Computed values

Mo6InSe4S4 (P1), (101) surface plane
functional: r2SCAN meta-GGA
surface energy per unit area: 0.48 J m-2